DFT results

gaseous Rh(allyl)(CO)3, name: (allyl)tricarbonylrhodium by ωB97M-V//ωB97X-D3(BJ) => C(2p) character of the attached electron's orbital in the anion's rearranged structure 57 %, Rh(4d) character of the attached electron's orbital in the anion's rearranged structure 18 %, O(2p) character of the attached electron's orbital in the anion's rearranged structure 10 %, C(2s) character of the attached electron's orbital in the anion's rearranged structure 8 %, added-electron MO fraction not in occupied free-atom subshells, rearranged anion 7 %, root-mean-square radius of the orbital occupied by the excess electron in the rearranged anion 2.4 Å
gaseous CF3CH2CHF2, name: 1,1,1,3,3-pentafluoropropane by ωB97M-V//ωB97X-D3(BJ) (remark: the ion is at best metastable) => C(2p) character of the attached electron's orbital in the anion's rearranged structure 73 %, F(2p) character of the attached electron's orbital in the anion's rearranged structure 12 %, H(1s) character of the attached electron's orbital in the anion's rearranged structure 6 %, C(2s) character of the attached electron's orbital in the anion's rearranged structure 5 %, root-mean-square radius of the orbital occupied by the excess electron in the rearranged anion 1.7 Å
gaseous Pt(allyl)2, name: bis(allyl)platinum by ωB97M-V//ωB97X-D3(BJ) (remark: the ion is at best metastable) => C(2p) character of the attached electron's orbital in the anion's rearranged structure 38 %, Pt(6s) character of the attached electron's orbital in the anion's rearranged structure 29 %, Pt(5d) character of the attached electron's orbital in the anion's rearranged structure 11 %, added-electron MO fraction not in occupied free-atom subshells, rearranged anion 19 %, root-mean-square radius of the orbital occupied by the excess electron in the rearranged anion 2.5 Å
gaseous Ru(C6H6)2, name: bis(benzene)ruthenium by ωB97M-V//ωB97X-D3(BJ) (remark: the ion is at best metastable) => C(2p) character of the attached electron's orbital in the anion's rearranged structure 68 %, Ru(4d) character of the attached electron's orbital in the anion's rearranged structure 29 %, root-mean-square radius of the orbital occupied by the excess electron in the rearranged anion 2.3 Å